[LAK on r2SCAN geometries] low-density a-InGaZnO₄ (ρ = 4.75 g/cm³), Ga atom (bonded to 4 O; 3.95 Å from the defect) at interstitial H (charge +1; as a hydroxyl; nearest metals Ga at 2.6 Å, In at 2.8 Å, Ga at 2.9 Å, Zn at 3.0 Å and Zn at 3.4 Å) (remark: such values missed their lab check; a learned potential made the glass): ⁷¹Ga C_Q = -18.3 MHz